With HSE06 hybrid DFT, we obtain for O vacancy with added H near the amorphous Al2O3/amorphous InGaZnO4 interface (1.2 Å into the amorphous Al2O3 from interface 1) (remark: one site in one model; includes a wider rearrangement of the stack; a lower structure may be missing; the passivant doesn't stay bonded at the defect; not checked against measurements) a H dissociation energy to interstitial H 5.2 Å into a-Al2O3, EF at the VBM of a-InGaZnO4 of 0.56 eV and a binding energy versus interstitial H 5.2 Å into amorphous Al2O3, positive if bound, n-type limit with EF at the a-InGaZnO4 CBM of 0.56 eV.